First-principles data

C10H16ClNO (#4)
functional: r²SCAN+rVV10
C11: 19.5 GPa
C12: 9.6 GPa
C13: 7.0 GPa
C22: 14.6 GPa
C23: 9.1 GPa
C33: 21.0 GPa

Rb2In2(Te4O10)(TeO3)2 (P-1)
functional: r²SCAN shifted to the HSE06 gap
direct optical absorption onset E_onset at 1 μm⁻¹: 4.44 eV
computed blueshift of the absorption onset from the bandgap: 0.13 eV
direct optical absorption onset E_onset at 10 μm⁻¹: 4.93 eV
direct absorption coefficient at 589 nm: 0.00 per μm
ideal solar cell efficiency η (thickness L = 0.5 μm, direct absorption): 0.0 %

BaFe2Si2O7 (P21/c)
functional: r²SCAN+U
electric field gradient V_zz at Ba: -9.92 ×10²¹ V/m²
asymmetry parameter η of the Ba EFG tensor: 0.53
unsigned quadrupole coupling constant (QCC) of Ba: 56.6 MHz
highest Ba NQR frequency: 29.6 MHz

CoPtSbO6 (#163)
functional: r²SCAN+U
site-projected magnetic moment of Co: 2.74 μB
site-projected magnetic moment of Pt: 0.21 μB
site-projected magnetic moment of O: 0.14 μB

ordered BaMg1.5Zn0.5 (#166)
functional: r2SCAN meta-GGA
C11: 39.1 GPa
C12: 17.1 GPa
C13: 17.8 GPa
C33: 34.7 GPa
C44: 12.5 GPa
C14: -0.5 GPa

BiInS2 (P21/m)
functional: r²SCAN+rVV10 shifted to the HSE06 gap
n(589 nm) at 14° from c: 3.70
refractive index at 589 nm for light polarized at 29° to a: 3.80
RI at 589 nm (along b): 3.79

Y4NiAl (#216)
functional: r2SCAN meta-GGA
Y 4d partial density of states at the Fermi level per eV per Y atom: 1.05
Ni 3d partial density of states at the Fermi level per eV per Ni atom: 0.39
Al 3p partial density of states at the Fermi level per eV per Al atom: 0.43

Zr4Ag (#12)
functional: r2SCAN meta-GGA
Zr–Ag nearest-neighbor distance: 2.97 Å

CsAcSnS4 (#11)
functional: r²SCAN+rVV10 shifted to the HSE06 gap
direct optical absorption onset E_onset at 1 μm⁻¹: 3.46 eV
computed blueshift of the absorption onset from the bandgap: 0.13 eV
direct optical absorption onset E_onset at 10 μm⁻¹: 4.04 eV
direct absorption coefficient at 589 nm: 0.00 per μm
ideal solar cell efficiency η (thickness L = 0.5 μm, direct absorption): 1.3 %

Ba6La2Fe4O15 (#9)
functional: r²SCAN+U
electron density-of-states effective mass: 5.3 m_0
N_c at 300 K: 3.1e+20 per cm³
energy separation to the next conduction band of the same spin: 0.00 eV
energy separation to the opposite-spin conduction band minimum: 0.09 eV
hole effective mass: 14 m_0
m*_DOS,h: 5.4 m_0

PtSbS (Pca21)
functional: r2SCAN meta-GGA
D(E_F) with spin-orbit interaction: 0.23 per eV per atom

In3AsTeSe2 (#8)
functional: r²SCAN+rVV10
indium 5s occupation number per atom: 1.1
In 5s-band center vs. VBM (occupied states): -6.04 eV
indium 5p occupation number per atom: 1.6
arsenic 4s occupation number per atom: 1.5
As 4s-band center vs. VBM (occupied states): -10.69 eV
arsenic 4p occupation number per atom: 3.8

CuAl2-type dimanganese boride
functional: r2SCAN meta-GGA
net spin moment: 0.0 μ_B/atom

AuAlS2 (#9)
functional: r2SCAN meta-GGA
electron effective mass m_e* at 2° from c: 0.25 m_0
effective mass of electrons at an angle of 2° to the normal of the (100) plane: 0.40 m_0
m_e* along b: 0.82 m_0

Ca2Al2Sn2O9 (Pbcn)
functional: r2SCAN meta-GGA
shear modulus: 67.4 GPa
Young's modulus (Y): 173 GPa
lateral contraction ratio ν: 0.28
crystal density: 4.64 g cm⁻³
bulk modulus −V(∂P/∂V): 131 GPa
elastic anisotropy (universal index): 0.51

PbMg3(CO3)4 (R32)
functional: r²SCAN+SOC
VB spin splitting: 0.00 meV
spin splitting Δ_CB: 350 meV

La2PtCu3 (#25)
functional: r2SCAN meta-GGA
mean La Bader volume: 22.0 Å3
mean Pt Bader volume: 26.2 Å3
mean Cu Bader volume: 18.9 Å3

SrPt2InSi (#129)
functional: r2SCAN meta-GGA
ε_2 at 0.5 eV excluding the intraband (Drude) term: 81
ε_2 at 0.75 eV excluding the intraband (Drude) term: 45
ε_2 at 1 eV excluding the intraband (Drude) term: 35
ε_2 at 1.25 eV excluding the intraband (Drude) term: 19
ε_2 at 1.5 eV excluding the intraband (Drude) term: 16
ε_2 at 2 eV excluding the intraband (Drude) term: 11

Rb3Tl2O4 (#15)
functional: r2SCAN meta-GGA
Tl 6s partial density of states at the Fermi level per eV per Tl atom: 0.23
Tl 6p partial density of states at the Fermi level per eV per Tl atom: 0.044
O 2p partial density of states at the Fermi level per eV per O atom: 0.21

CmSI (#166)
functional: r²SCAN+rVV10
total moment μ_tot: 0.00 μB per formula unit

K2CuBr4 (#123)
functional: HSE06 hybrid DFT
largest magnitude of the magnetisation integrated over one Cu-centred atomic sphere: 0.53 μB

FeV(P2O7)2 (#1)
functional: r²SCAN+U
net spin moment: 0.0 μ_B/atom

Ag2NiCr2S6 (#12)
functional: r2SCAN meta-GGA
mean Ag Bader volume: 25.2 Å3
mean Ni Bader volume: 9.0 Å3
mean Cr Bader volume: 9.4 Å3
mean S Bader volume: 22.8 Å3

Co2RhIr (#119)
functional: r2SCAN meta-GGA
ε_2 at 0.5 eV excluding the intraband (Drude) term: 118
ε_2 at 0.75 eV excluding the intraband (Drude) term: 77
ε_2 at 1 eV excluding the intraband (Drude) term: 57
ε_2 at 1.25 eV excluding the intraband (Drude) term: 49
ε_2 at 1.5 eV excluding the intraband (Drude) term: 45
ε_2 at 2 eV excluding the intraband (Drude) term: 45